[HISS+SOC] Sn2MgO3 (Pmm2, #25), two-dimensional (2D) nanosheet, 1 layer (remark: doubtful): electron affinity = 1.43 eV